Computed values

formula; space group; theory; density of electronic states g(E) within roughly 0.2 eV on either side of the Fermi level [states/eV per atom]
SrCu2In5; C2/m; DFT (LDA); 0.317